DFT results

Within r²SCAN, In4AlAs2Sb3 (Imm2) is found to have an E_f of -0.29 eV atom⁻¹.
Within vdW-DF3-opt2, K2YBiS4 (P2/m) is found to have an E_f of -1.52 eV atom⁻¹.
MgAu2SiSe4 (I-42m) was studied in HSE06, where its E_f equals -0.47 eV atom⁻¹.
Within MACE-MPA-0 (machine-learned potential), MoWAl6 (C2/m) (remark: doubtful: it relaxed to a cell whose proportions differ from the given one's by over 8%) is found to have an E_f of -0.25 eV atom⁻¹.
CuC6F5 (Cmcm) was studied in vdW-DF2 (remark: doubtful: it includes the strain energy of another functional's geometry), where its E_f equals -0.63 eV atom⁻¹.
B5P3As2 (C2) was studied in PBEsol, where its E_f equals -0.27 eV atom⁻¹.
Within r2SCAN+D3(BJ), WSeTe (C2/m) (C2/m order with 65% unlike pairs) is found to have an E_f of -0.33 eV atom⁻¹.
Ba2SrIn3Si3H3 (R3) was studied in MS1, where its E_f equals -0.35 eV atom⁻¹.
Within r²SCAN, CaMg5As4 (P-3m1) is found to have an E_f of -0.95 eV atom⁻¹.
Within r²SCAN, YGe (F-43m) is found to have an E_f of 0.04 eV atom⁻¹.
Ca3N2 (P-3m1) was studied in PBEsol, where its E_f equals -0.80 eV atom⁻¹. As measured, Ca3N2 (Ia-3) has a formation enthalpy of -439.3 kJ/mol (single crystal, 298 K).
Within PBEsol, BiInSb2Te6 (C2) (C2 order with 54% unlike pairs) is found to have an E_f of -0.09 eV atom⁻¹.
Zr2ScCo3 (Immm) was studied in RPA@r2SCAN, where its E_f equals -0.22 eV atom⁻¹.
Within r²SCAN, VCo2Sn (Fm-3m) is found to have an E_f of -0.10 eV atom⁻¹.
WCuAl (Imma) was studied in LDA (remark: doubtful: it includes the strain energy of another functional's geometry), where its E_f equals -0.11 eV atom⁻¹.
Li3MgIr4Zn4 (Cm) was studied in r²SCAN, where its E_f equals -0.23 eV atom⁻¹.
Within r2SCAN+D3(BJ)+SOC, YTaS4 (P2/m) is found to have an E_f of -1.64 eV atom⁻¹.
Nb2C (Pnma) was studied in PET-OMat-S (machine-learned potential), where its E_f equals -0.50 eV atom⁻¹. Experimentally, Nb2C (Mo2C type, hexagonal, P63/mmc) has a formation enthalpy of -190 kJ/mol (298 K).
Within r²SCAN, Ru4AgPt3Al8 (I4/mmm) is found to have an E_f of -0.86 eV atom⁻¹.
Mg3YTe4 (Cmmm) was studied in PBEsol, where its E_f equals -0.93 eV atom⁻¹.
TaIrCo4 (F-43m) was studied in MACE-MPA-0 (machine-learned potential), where its E_f equals -0.19 eV atom⁻¹.
Within rev-vdW-DF2, AgAuB2O4 (C2) is found to have an E_f of -1.51 eV atom⁻¹.
Within LDA, Nb2Ni5Pd5 (Pmmm) (remark: doubtful: it includes the strain energy of another functional's geometry) is found to have an E_f of -0.23 eV atom⁻¹.
Within rVV10, FeWS2Se2 (C2/m) is found to have an E_f of -0.35 eV atom⁻¹.
Within HSE06, In4AlP4As (I-4m2) (remark: doubtful: it includes the strain energy of another functional's geometry) is found to have an E_f of -0.40 eV atom⁻¹.
PbZn5Se6 (P3m1) was studied in r2SCAN+D3(BJ) (remark: doubtful: it includes the strain energy of another functional's geometry), where its E_f equals -0.73 eV atom⁻¹.
Within vdW-DF-cx, Ge4S3Te (C2/c) (remark: doubtful: it includes the strain energy of another functional's geometry) is found to have an E_f of -0.32 eV atom⁻¹.
Sn4P5 (C2/m) was studied in WC (remark: doubtful: it includes the strain energy of another functional's geometry), where its E_f equals 0.12 eV atom⁻¹.
Within MACE-MPA-0+D3(BJ) (machine-learned potential), SrBi2S4 (Cmcm) is found to have an E_f of -1.03 eV atom⁻¹.
Within r2SCAN+rVV10, Ag4Au5Mn (P2/m) (remark: not the ground state) is found to have an E_f of -0.12 eV atom⁻¹.
Lu2Cu2SrPbSe6 (Amm2) was studied in AM05, where its E_f equals -1.27 eV atom⁻¹.
Within BEEF-vdW, Co3Au3In2 (Pm) (remark: doubtful: it includes the strain energy of another functional's geometry) is found to have an E_f of 0.21 eV atom⁻¹.